First-principles data

PrRuGe (P4/nmm)
functional: r²SCAN
remark: 4f moments left out
net spin moment: 0.00 μ_B/atom

LuMgF5 (P2_12_12_1)
functional: r²SCAN
remark: without LO-TO splitting
highest optical phonon frequency at Γ: 578 cm⁻¹